HSE06 gives Mg incorporated on the Si sublattice complexed with Sc incorporated on the Si sublattice (MgSi–ScSi) in 4H-SiC (4H polytype, charge 0, spin 3/2, on the hexagonal site of Si and the quasi-cubic site of Si, about Cs symmetry, nucleus: Sc with 4 C at 2.10 to 2.15 Å, part of the defect, 2.1 Å from the atom with the most spin) (remark: not checked against measurements; the ground state is unsure) a quadrupole coupling eQVzz/h of ⁴⁵Sc of 9.48 MHz and a field-gradient asymmetry η of 0.50.

RPBE//rev-vdW-DF2 gives the reaction Sc(acac)3* → Sc(acac)2* + acac* on Al/Sc-terminated Al3Sc(111) precovered with 1.5 acac per nm² (2.03 nm² cell, acac: acetylacetonate) (remark: the saddle has no imaginary mode on a rigid slab; DFT didn't follow the whole path) an energy of the transition state relative to the gas-phase reactant of 2.21 eV and an energy of the transition state less that on the clean surface, both relative to the gas of 1.26 eV.

r2SCAN gives an O atom (bonded to 1 In and 2 Ga at 1.84 to 2.18 Å) in amorphous oxide with a metal composition of In:Ga:Zn = 1:3:2 (melt-quench model no. 6, without defects) (remark: such values missed their lab check; a learned potential made the glass) a quadrupole coupling C_Q of ¹⁷O of -3.63 MHz and a field-gradient asymmetry η of 0.13.

HSE06-D3(BJ)//r2SCAN+rVV10 with a CCSD(T) cluster correction gives the etch step (*O)(*Si)(*SiCl)SiCl + Cl(g) → (*O)(*SiCl)SiCl2 + *Si• (Cl• breaking the Si-Si back bond; O inserted in one of its back bonds) on Si(100)(2×1)-Cl, one Cl atop each dimer atom (lateral cell area of 1.18 nm²) (remark: not checked against measurements; without the halogen atom's spin-orbit coupling) an adsorption energy before reaction (negative if bound) of -0.15 eV and a reaction energy (from the separated reactants to the product) of -1.89 eV.

r2SCAN on r2SCAN+rVV10 geometries gives a C atom (in C14H20HfO; bonded to 3 H and Hf, and to 2 Mo of the surface) of reacted Hf(MeCp)2Me(OMe) (rearranged) on bare Mo(110) slab (θ = 0.65 nm⁻²) (remark: other products may be lower) a Bader charge of C (ground state) of -0.54 e, a Bader charge of C (with the core hole, counting its charge) of -1.22 e and an adsorbate's gain of Bader electrons with the core hole (which overstates the charge transfer) of 0.70.

r2SCAN gives a Ga atom (bonded to 4 O at 1.82 to 1.88 Å) in amorphous Ga-Zn-O with Ga:Zn = 5:1 (melt-quench model no. 8, without defects) (remark: such values missed their lab check; a learned potential made the glass) a quadrupole coupling C_Q of ⁷¹Ga of 12.8 MHz and a field-gradient asymmetry η of 0.63.

DD-PBE0 on HSE06 geometries gives Al incorporated on the Hf sublattice complexed with a H interstitial defect (Al_Hf–H_i) in ordered Hf0.5Zr0.5O2 (No. 7) (polar orthorhombic phase, Hf and Zr in alternate (001) planes, charge -1, spin 1/2, about C1 symmetry, nucleus: Al with 6 O at 1.88 to 2.04 Å, part of the defect, 3.96 Å from the atom with the most spin) (remark: this charge is never the stable one) a quadrupole coupling eQVzz/h of ²⁷Al of 3.21 MHz and a net spin on the atom (in its Voronoi cell) of 0.000 electrons.

r2SCAN gives an O atom (bonded to 3 In and 1 Zn; 3.35 Å from the defect) at an O vacancy holding one H (charge -1; as H on metal; the missing O was bonded to 2 In and 2 Zn; nearest metals Zn at 1.9 Å, In at 1.9 Å, Zn at 2.1 Å, In at 2.4 Å and Zn at 2.7 Å) in amorphous In-Zn-O with In:Zn = 1:3 (remark: not checked against measurements; a learned potential made the glass; it may ionize in a larger cell; metals trap two of the electrons, and in HSE06 such forms are almost never as stable as charge +1; without the cell's charged background, about 0.2 eV higher per unit of positive charge; with the core hole its sign may differ) an initial-state O 1s binding-energy shift (relative to its element's mean in the defect-free film) of -0.34 eV and an initial-state O 1s binding-energy shift (relative to the same atom without the defect) of -0.19 eV.